First-principles data

antifluorite Na2Te by r²SCAN+rVV10 and r²SCAN → mean longitudinal polar phonon 24 meV
MgCa2Sb2 in Cmc21, #36 by r²SCAN+rVV10 and r²SCAN → mean longitudinal polar phonon 24 meV